Calculated properties

WC gives CaPb3S2Se2 (No. 166) a hole mass (harmonic mean over directions) of 0.169 m_e.
r2SCAN+rVV10 predicts that InB2N3 (No. 63) has a hole mass (harmonic mean over directions) of 0.632 m_e.
GGA-PBEsol predicts that pyrochlore Lu2Ti2O7 (under 2 GPa) (remark: doubtful) has a hole mass (harmonic mean over directions) of 1.149 m_e.
r²SCAN predicts that matlockite-type SrFCl (No. 129) (+3% uniaxial strain parallel to [100]) (remark: doubtful) has a hole mass (harmonic mean over directions) of 1.552 m_e.